According to rev-vdW-DF2, 3R-MoSSe in R3m (+1.5% biaxial strain in the (0001) plane) has an elastic strain energy of 6.005 meV per atom and an average in-plane normal stress (+ tensile, − compressive) of 3.402 GPa. According to BEEF-vdW, TaZr3C2N2 in Cmmm, orthorhombic has an electronic density of states near the Fermi level (within about 0.2 eV) of 0.302 states/eV per atom. At the r2SCAN level, SrNiAuCd in R3m, rhombohedral (+4.5% (11-20) biaxial strain, out-of-plane dimension fixed) shows a frequency of the lowest Γ-point optical mode (negative values denote imaginary frequencies) of 55.98 cm^-1. According to HSE06, SrCa2NAs in P4/mmm, tetragonal (at the lattice parameters of SrCa2NSb) has a calculated bandgap energy of 1.00 eV. At the r2SCAN level, InGa2BP4 in R3m, rhombohedral (under biaxial strain of +1% in the (0001) plane) shows an a-axis lattice constant of 3.819 Å, a lattice parameter c of 37.45 Å, a ρ of 4.096 g/cc, an average nearest-neighbor distance of 2.251 Å, a shortest B–neighbor distance in the first coordination shell of 1.954 Å and a longest B–X distance (X = first-shell neighbor) of 1.954 Å. According to r2SCAN, KGaBr3 in C2/m, monoclinic has a reciprocal of the direction-averaged inverse hole effective mass of 1.732 m0. According to r2SCAN, GeO2 in I-4m2, tetragonal (remark: doubtful: two programs disagree under PBEsol) has an average nearest-neighbor distance of 1.742 Å and an average distance from the Ge site to its 4 nearest neighbors of 1.744 Å. At the MS1 level, NaBaScWO6 in F-43m (remark: doubtful) shows a reciprocal of the direction-averaged inverse hole effective mass of 1.594 m0. According to BEEF-vdW, 1T-SiTe2 in P-3m1, trigonal (+1% [11-20] uniaxial strain) (remark: doubtful) has an electronic density of states near the Fermi level (within about 0.2 eV) of 0.466 states/eV per atom. According to PET-OMAD-S (machine-learned potential), Ca2Cu2BiAs in P-6m2, hexagonal has a C44 of 28.80 GPa, a polycrystalline Poisson's ratio ν (Hill average) of 0.246, a longitudinal sound speed in the polycrystalline material of 4.005 km/s, a speed of sound (shear waves, polycrystal) of 2.325 km/s and a Debye temperature derived from elastic moduli of 274.8 K. According to OFR2, Ag4SnSb in C2/m, monoclinic (remark: doubtful: the cells may differ in a second way, such as a distortion that only some of them made, so their differences needn't come from the stated change) has an electronic density of states near the Fermi level (within about 0.2 eV) of 0.254 states/eV per atom. At the PBEsol level, BaZn2Ge2 in I4/mmm, tetragonal shows a V/N of 20.9 Å³/atom. At the HSE06 level, AuMg2GaO4 in I-42m, tetragonal (at the lattice parameters of AgMg2GaO4) shows a calculated direct band gap of 1.892 eV. At the PBEsol+D3(BJ) level, AgInS2 in P-4m2, tetragonal shows an E_form of -0.46 eV atom⁻¹. According to mBEEF, ZnCN2 in R-3m, rhombohedral (-2.4% (11-20) biaxial strain, out-of-plane dimension fixed) has an elastic strain energy of 10.83 meV per atom and an average in-plane normal stress (+ tensile, − compressive) of -9.381 GPa. At the r2SCAN level, Ag2LaYSe4 in P2/m, monoclinic shows an E_form of -1.42 eV atom⁻¹.